[PBEsol] NbRu4Al3 (space group P4/mmm): volume = 13.8 Å³/atom